LDA run on ordered In0.8Ga0.2P (space group Cm, monoclinic), +1.5% biaxial strain parallel to (010) finished: harmonic average of the effective mass of holes over crystal directions = 0.113 mₑ, E(ε) − E(0) = 4.708 meV/atom, avg. in-plane stress (+ = tension) = 2.140 GPa
rSCAN run on Pb4Zr2Sb2O13 (space group Imm2), -3.6% uniaxial strain along [100] (remark: doubtful) finished: harmonic average of the effective mass of holes over crystal directions = 1.090 mₑ
r2SCAN run on pre-perovskite PbTiO3, +2% biaxial strain parallel to (110) finished: harmonic average of the effective mass of holes over crystal directions = 1.095 mₑ
PBEsol run on Ga2 In1 P3 (space group Cm, monoclinic), uniaxially strained by +0.75% along [100] finished: harmonic average of the effective mass of holes over crystal directions = 0.230 mₑ, E(ε) − E(0) = 0.390 meV/atom, axial stress under uniaxial loading (tensile positive) = 0.843 GPa
revPBE run on BaAlSiH (space group P3m1), +1% biaxial strain in the (0001) plane, other dimensions held finished: harmonic average of the effective mass of holes over crystal directions = 0.682 mₑ, E(ε) − E(0) = 1.641 meV/atom, avg. in-plane stress (+ = tension) = 1.395 GPa
AM05 run on NaLiTa2O6 (space group R3), -3% biaxial strain in the (10-10) plane (remark: doubtful) finished: harmonic average of the effective mass of holes over crystal directions = 2.474 mₑ
optB86b-vdW run on Li9 N1 P2 (space group R-3m, rhombohedral) finished: harmonic average of the effective mass of holes over crystal directions = 0.953 mₑ
r²SCAN+D3(BJ) run on ScSbSeTe2 (space group P21/m), -3% biaxial strain in the (001) plane finished: harmonic average of the effective mass of holes over crystal directions = 0.523 mₑ, E(ε) − E(0) = 14.38 meV/atom, avg. in-plane stress (+ = tension) = -2.614 GPa
PBEsol run on Al1 C1 Li1 (space group P63/mmc, hexagonal) finished: harmonic average of the effective mass of holes over crystal directions = 0.608 mₑ
mBJ run on ordered Cd0.5Zn0.5S (space group P3m1, trigonal), +1% biaxial strain parallel to (0001) finished: harmonic average of the effective mass of holes over crystal directions = 0.739 mₑ
PBE+D3(BJ) run on ordered W0.75Mo0.25Te2 (space group Pmm2, orthorhombic) (remark: doubtful) finished: harmonic average of the effective mass of holes over crystal directions = 1.345 mₑ
PBEsol run on K6Si2O7 (space group P21/c), +0.8% uniaxial strain along [010] (remark: doubtful) finished: harmonic average of the effective mass of holes over crystal directions = 7.506 mₑ
AM05 run on Si3GeO8 (space group C2) finished: harmonic average of the effective mass of holes over crystal directions = 2.385 mₑ
PBE run on BaO2 (space group Pnma), at 3 GPa (remark: doubtful) finished: harmonic average of the effective mass of holes over crystal directions = 2.451 mₑ
mBJ run on Al1 Au1 Se2 (space group P63/mmc, hexagonal) finished: harmonic average of the effective mass of holes over crystal directions = 0.588 mₑ
PBE run on ordered LaCl1.5Br1.5 (space group Pm, monoclinic), +1.8% [010]/[001] shear strain (remark: doubtful) finished: harmonic average of the effective mass of holes over crystal directions = 1.074 mₑ
PBE run on Au1 Cu1 F2 O4, 2D sheet (remark: doubtful) finished: harmonic average of the effective mass of holes over crystal directions = 2.538 mₑ
r2SCAN run on La1 O6 Sb1 Sc2 (space group R32, rhombohedral), pressurized to 8 GPa finished: harmonic average of the effective mass of holes over crystal directions = 1.274 mₑ
LDA run on GeS, sheet, +1.6% uniaxial strain in its plane, at right angles to a shortest lattice vector finished: harmonic average of the effective mass of holes over crystal directions = 0.203 mₑ
RPBE+U run on O5 Pb3 Zr1 (space group I4/mcm, tetragonal) finished: harmonic average of the effective mass of holes over crystal directions = 0.516 mₑ
LDA run on Mg3 S1 Se5 Zn3 (space group Cm, monoclinic), +0.75% biaxial strain parallel to (001) finished: harmonic average of the effective mass of holes over crystal directions = 0.351 mₑ, E(ε) − E(0) = 0.875 meV/atom, avg. in-plane stress (+ = tension) = 0.788 GPa
AM05 run on Al2 In1 N4 Y1 (space group Pmmm, orthorhombic) (remark: doubtful) finished: harmonic average of the effective mass of holes over crystal directions = 0.565 mₑ
PBE+D3 run on Al1 B1 N2 (space group P-6m2, hexagonal), pressurized to 0.5 GPa (remark: doubtful) finished: harmonic average of the effective mass of holes over crystal directions = 1.926 mₑ
rVV10 run on O10 Pd1 Pt1 S4 (space group P-1, triclinic), cell parameters taken from PdPtSe4O10 (remark: doubtful) finished: harmonic average of the effective mass of holes over crystal directions = 1.474 mₑ
optB88-vdW run on Cd4S3Se (space group P3m1) finished: harmonic average of the effective mass of holes over crystal directions = 0.285 mₑ
PBE+D3(BJ) run on ordered W0.5Mo0.5S0.25Se1.75 (space group Pm, monoclinic), +4.5% biaxial strain parallel to (001) finished: harmonic average of the effective mass of holes over crystal directions = 0.677 mₑ, E(ε) − E(0) = 51.74 meV/atom, avg. in-plane stress (+ = tension) = 8.997 GPa
PBEsol run on Mg2 O6 Sn1 Ti1 (space group R3, rhombohedral), -2.4% biaxial strain parallel to (10-10) finished: harmonic average of the effective mass of holes over crystal directions = 1.792 mₑ, E(ε) − E(0) = 11.36 meV/atom, avg. in-plane stress (+ = tension) = -6.930 GPa
r²SCAN+rVV10 run on Cl3 Sc1 (space group R-3, rhombohedral), +3% biaxial strain parallel to (0001) finished: harmonic average of the effective mass of holes over crystal directions = 1.341 mₑ, E(ε) − E(0) = 8.614 meV/atom, avg. in-plane stress (+ = tension) = 1.723 GPa
r2SCAN run on Ag1 Lu1 S2 (space group I41/amd, tetragonal), -0.8% biaxial strain parallel to (100) finished: harmonic average of the effective mass of holes over crystal directions = 0.509 mₑ, E(ε) − E(0) = 1.018 meV/atom, avg. in-plane stress (+ = tension) = -1.017 GPa
PBE+D3(BJ) run on Mo1 S1 Se1 (space group P-6m2, hexagonal), +1% biaxial strain parallel to (0001) finished: harmonic average of the effective mass of holes over crystal directions = 0.722 mₑ, E(ε) − E(0) = 2.632 meV/atom, avg. in-plane stress (+ = tension) = 2.426 GPa
WC run on half-Heusler TaFeSb finished: harmonic average of the effective mass of holes over crystal directions = 0.927 mₑ, G_VRH = 94.86 GPa, Young's modulus (Voigt–Reuss–Hill average) = 244.3 GPa, elastic constant C11 = 353.9 GPa, elastic constant C12 = 110.9 GPa
BLYP run on ordered Mg0.5Zn0.5O (space group Cm, monoclinic), uniaxially strained by +4.5% along [010] finished: harmonic average of the effective mass of holes over crystal directions = 1.049 mₑ